Calculated properties

With RPBE, we obtain for a near-interface N dangling bond with mixed back bonds (two Al, one Ga) for SiO2 on polar-oriented Al0.25Ga0.75N (0.8 Å into the Al0.25Ga0.75N from interface 2, the N face, (000-1), of Al0.25Ga0.75N against SiO2, total charge 0, reaction: N-H → bare N + H on a nearby anion) (remark: one path at one site in one model; no saddle lies above both ends; not checked against measurements) a forward activation energy of 1.03 eV.
Calculations on an N dangling bond (backed by three Ga) near the interface of Si3N4 on the polar faces of Al0.25Ga0.75N (0.9 Å into the Al0.25Ga0.75N from interface 2, the N face, (000-1), of Al0.25Ga0.75N against Si3N4, total charge 0, reaction: N-H → bare N + H on a nearby anion) with RPBE (remark: one path at one site in one model; not checked against measurements) yield a forward activation energy of 0.32 eV, an activation energy of the reverse reaction of 0.22 eV and an EFS − EIS of 0.10 eV.